With HSE06, we obtain for trigonal Ta2Hf3VC3 [P3m1, #156] a ΔEf of -0.6 eV per atom.

In the lab, Nb2O5 (phase not stated) shows a band gap of 3.4 eV (approximate). With HSE06+D3(BJ), we obtain for orthorhombic Nb2O5 [Pmmn, #59] a computed band gap of 3.8 eV.

With HSE06, we obtain for alpha-cristobalite-like CO2 a computed smallest valence-to-conduction band gap at the same k-point of 9.143 eV.

Calculations on gamma-GeSi2N4 with PBEsol yield a computed band gap of 3.2 eV.